GdCuO<sub>2</sub> (space group P6<sub>3</sub>/mmc), -3% (0001) biaxial strain, out-of-plane dimension fixed by DD-r²SCANH → maximum atom-resolved spin moment 6.931 μB